Simulation summary

Task: estimate the PET-OMat-S (machine-learned potential) result for MnAuNiIn (space group P4₂/mmc).
Answer: relative energy vs. F4̄3m ordering 16.86 meV per atom

Q: What does DFT-PBEsol give for SnH2 (space group Fm-3m)?
A: The calculated energy gap is 0.00 eV.

Q: What does DFT-PBE give for Y₂FeAlO₆ (space group Fm3̄m)?
A: The volume is 10.3 Å^3/atom.

Task: estimate the LAK result for MnCoNi2 (space group Pmm2) (-4.5% biaxial strain in the (001) plane).
Answer: magnetization M 1.64 Bohr magnetons per atom

Task: estimate the DFT-PBE result for hcp metallic lead (space group P6₃/mmc).
Answer: ρλ product along [001] 8.187 10⁻¹⁶ Ω m²

Q: What does DFT-PBE give for HfZrSe₄ (space group P4̄m2)?
A: The calculated energy gap is 0.29 eV.

Q: What does optB88-vdW give for Sn2SSeTe2 (space group P3m1) (on the lattice of Pt2SSeTe2)?
A: The electronic density of states near the Fermi level (within about 0.2 eV) is 0.450 states/eV per atom.

Q: What does DFT (r2SCAN) give for Ta₂MoVC₄ (space group C2/m) (-1% biaxial strain parallel to (001))?
A: The electronic density of states near the Fermi level (within about 0.2 eV) is 0.340 states/eV per atom, the energy relative to the unstrained structure is 4.597 meV per atom and the ⟨σ∥⟩ (tension positive) is -7.208 GPa.